crystal, theory, remark, thermochemical threshold at 0 K [eV]
reaction SiH₂Br₂(g) + e⁻ → SiH₂Br⁺(g) + Br(g) + 2e⁻, PBE0-D3(BJ)//ωB97X-D3(BJ), not checked against measurements, 11.75
GaO⁻ + Br dissociation channel of electron attachment to an isolated GaOBr molecule, PBE0-D3(BJ)//ωB97X-D3(BJ), not checked against measurements, 0.72